Calculated properties

gas-phase abstraction Cu(P(CH3)3)Cp + H → Cu(P(CH2)(CH3)2)Cp + H2 by ωB97M-V//ωB97X-D3(BJ) (remark: this method missed its lab check on transition metals' reaction enthalpies) -> reaction enthalpy at 298 K -9.5 kJ/mol, Gibbs energy of reaction at 100 °C and 1 bar -21.2 kJ/mol, Gibbs energy of reaction at 200 °C and 1 bar -24.6 kJ/mol, Gibbs energy of reaction at 300 °C and 1 bar -28.1 kJ/mol, Gibbs energy of reaction at 400 °C and 1 bar -31.7 kJ/mol
abstraction Ti(CH3)Cl3(g) + SiCl3(g) → Ti(CH3)Cl2(g) + SiCl4(g) by PW6B95-D3(BJ)//ωB97X-D3(BJ) (remark: the same calculation in ωB97M-V missed its lab check on transition metals' reaction enthalpies) -> reaction enthalpy at 298 K -50.2 kJ/mol
bimolecular oxidative-addition reaction between IrCl3(g) and SiH2Cl2(g) producing IrH(SiHCl2)Cl3(g) by r2SCAN-D4//ωB97X-D3(BJ) (remark: the same calculation in ωB97M-V missed its lab check on transition metals' reaction enthalpies; a species has a lower, rearranged form; strong spin-orbit coupling is left out; a species is a high-lying triplet, not what would really form) -> reaction enthalpy at 298 K -128.1 kJ/mol
the gas-phase protolysis In(CH3)2F + HF → In(CH3)F2 + CH4 by r2SCAN-D4//ωB97X-D3(BJ) -> reaction enthalpy at 298 K -86.6 kJ/mol
the gas-phase ligand exchange InH2(CH3) + SiH4 → InH3 + SiH3CH3 by CCSD(T)//ωB97X-D3(BJ) (remark: not checked against measurements) -> reaction enthalpy at 298 K -14.5 kJ/mol
the gas-phase silylation Sc(N(CH3)2)3 + SiH4 → Sc(N(CH3)2)2(SiH3) + HN(CH3)2 by r2SCAN-D4//ωB97X-D3(BJ) (remark: not checked against measurements) -> reaction enthalpy at 298 K 91.7 kJ/mol
homogeneous gas reaction in which BH2Br and SiH4 swap ligands to yield BH3 and SiH3Br by PW6B95-D3(BJ)//ωB97X-D3(BJ) (remark: not checked against measurements) -> reaction enthalpy at 298 K 7.9 kJ/mol
the gas-phase protolysis TaH3Cp2 + CH3SH → TaH3(CH3S)Cp + CpH by r2SCAN-D4//ωB97X-D3(BJ) (remark: the same calculation in ωB97M-V missed its lab check on transition metals' reaction enthalpies) -> reaction enthalpy at 298 K 101.9 kJ/mol
Si(CH3)3(N(CH3)2) + SiCl(CH3)3 → SiCl(CH3)2(N(CH3)2) + Si(CH3)4 (gas phase, ligand exchange) by CCSD(T)//ωB97X-D3(BJ) (remark: not checked against measurements) -> reaction enthalpy at 298 K -9.0 kJ/mol
abstraction SnCl4(g) + GeH3(g) → SnCl3(g) + GeH3Cl(g) by PW6B95-D3(BJ)//ωB97X-D3(BJ) -> reaction enthalpy at 298 K -71.8 kJ/mol
abstraction Al(CH3CH(CH3)O)(CH3)2 + NH2 → Al(CH3C(CH3)O)(CH3)2 + NH3 in the gas phase by PBE0-D3(BJ)//ωB97X-D3(BJ) -> reaction enthalpy at 298 K -67.9 kJ/mol
the gas-phase protolysis Ti(N(CH3)2)3Cp + CH3OH → Ti(N(CH3)2)3(CH3O) + CpH by PBE0-D3(BJ)//ωB97X-D3(BJ) (remark: the same calculation in ωB97M-V missed its lab check on transition metals' reaction enthalpies) -> reaction enthalpy at 298 K -6.9 kJ/mol
the gas-phase ligand exchange HfH2(CH3O)2 + AlH3 → HfH3(CH3O) + AlH2(CH3O) by CCSD(T)//ωB97X-D3(BJ) (remark: not checked against measurements) -> reaction enthalpy at 298 K 72.7 kJ/mol
homogeneous gas reaction in which MoF5 and BCl3 swap ligands to yield MoClF4 and BCl2F by PW6B95-D3(BJ)//ωB97X-D3(BJ) (remark: not checked against measurements) -> reaction enthalpy at 298 K -67.7 kJ/mol
homogeneous gas reaction in which NiCl2 and SiH2Cl2 swap ligands to yield NiHCl and SiHCl3 by PW6B95-D3(BJ)//ωB97X-D3(BJ) (remark: not checked against measurements) -> reaction enthalpy at 298 K 55.1 kJ/mol
bimolecular oxidative-addition reaction between Ru(C6H6)(g) and HF(g) producing RuH(C6H6)F(g) by PW6B95-D3(BJ)//ωB97X-D3(BJ) (ωB97X-V for some structures) (remark: the same calculation in ωB97M-V missed its lab check on transition metals' reaction enthalpies) -> reaction enthalpy at 298 K -152.4 kJ/mol